{"formula": "amorphous In-Ga-O with In:Ga = 3:1", "case": "In atom (bonded to 6 O; 2.65 Å from the defect) at interstitial H (charge +1; as a hydroxyl; nearest metals In at 2.5 Å, In at 2.7 Å, In at 2.9 Å, In at 3.2 Å and In at 3.3 Å)", "xc": "HSE06 on r²SCAN geometries", "remark": "such values missed their lab check, which had only other elements; a learned potential made the glass", "¹¹⁵In quadrupolar coupling constant C_Q [MHz]": -179}
{"formula": "amorphous In-Zn-O with In:Zn = 5:1", "case": "In atom (bonded to 6 O; 2.97 Å from the defect) at an O vacancy (charge +2; the missing O was bonded to 4 In; nearest metals In at 2.0 Å, In at 2.5 Å, In at 2.9 Å, In at 3.0 Å and Zn at 3.2 Å)", "xc": "LAK on r²SCAN geometries", "remark": "such values missed their lab check, which had only other elements; a learned potential made the glass; includes a lasting rearrangement of the glass", "¹¹⁵In quadrupolar coupling constant C_Q [MHz]": -282}
{"formula": "amorphous In-Ga-O with In:Ga = 2:1", "case": "In atom (bonded to 6 O; 3.02 Å from the defect) at an O vacancy (charge 0; the missing O was bonded to 1 In and 2 Ga; nearest metals Ga at 1.5 Å, In at 2.1 Å, Ga at 2.1 Å, In at 3.0 Å and In at 3.5 Å)", "xc": "DFT-r2SCAN", "remark": "such values missed their lab check, which had only other elements; a learned potential made the glass", "¹¹⁵In quadrupolar coupling constant C_Q [MHz]": -219, "asymmetry ηQ of the quadrupole coupling tensor": 0.39}
{"formula": "amorphous In-Zn-O with In:Zn = 2:1", "case": "In atom (with a share of the trapped electrons; neighbours O at 2.10, 2.15 and 2.28 Å; H at 1.95 Å; nearest metal In at 2.89 Å; 1.83 Å from the defect) at an O vacancy with one H 3.3 Å away (charge -1; as H on metal; the missing O was bonded to 3 In and 1 Zn; the metals nearest to the vacant site are In at 1.8 Å, In at 1.9 Å, In at 2.0 Å, In at 3.4 Å and In at 3.5 Å)", "xc": "LAK on r²SCAN geometries", "remark": "such values missed their lab check, which had only other elements; a learned potential made the glass; metals trap two of the electrons, and in HSE06 such forms are almost never as stable as charge +1", "¹¹⁵In quadrupolar coupling constant C_Q [MHz]": -168, "asymmetry ηQ of the quadrupole coupling tensor": 0.72}
{"formula": "a-In2O3", "case": "In atom (bonded to 6 O; 3.44 Å from the defect) at an O vacancy holding one H (charge +1; as H on metal; the missing O was bonded to 3 In; nearest metals In at 2.1 Å, In at 2.2 Å, In at 2.3 Å, In at 3.1 Å and In at 3.2 Å)", "xc": "LAK on r²SCAN geometries", "remark": "such values missed their lab check, which had only other elements; a learned potential made the glass", "¹¹⁵In quadrupolar coupling constant C_Q [MHz]": -201}
{"formula": "amorphous In-Ga-O with In:Ga = 1:2", "case": "In atom (bonded to 6 O at 2.06 to 2.38 Å), sample 6, generated by quenching, no defect introduced", "xc": "DFT-r2SCAN", "remark": "such values missed their lab check, which had only other elements; a learned potential made the glass", "¹¹⁵In quadrupolar coupling constant C_Q [MHz]": -316, "asymmetry ηQ of the quadrupole coupling tensor": 0.30}
{"formula": "a-InGaZnO (In:Ga:Zn = 10:1:1)", "case": "In atom (bonded to 5 O; 3.55 Å from the defect) at an O vacancy holding one H (charge +1; as H on metal; the missing O was bonded to 3 In and 1 Ga; nearest metals Ga at 1.9 Å, In at 2.3 Å, In at 2.5 Å, In at 2.8 Å and In at 3.5 Å)", "xc": "DFT-r2SCAN", "remark": "such values missed their lab check, which had only other elements; a learned potential made the glass", "¹¹⁵In quadrupolar coupling constant C_Q [MHz]": -355, "asymmetry ηQ of the quadrupole coupling tensor": 0.50}
{"formula": "amorphous In-Ga-Zn oxide (In:Ga:Zn = 3:2:1)", "case": "In atom (bonded to 5 O; 2.62 Å from the defect) at interstitial H (charge +1; as a hydroxyl; nearest metals In at 2.5 Å, In at 2.5 Å, In at 2.6 Å, In at 3.1 Å and Ga at 3.3 Å)", "xc": "LAK on r²SCAN geometries", "remark": "such values missed their lab check, which had only other elements; a learned potential made the glass", "¹¹⁵In quadrupolar coupling constant C_Q [MHz]": 241}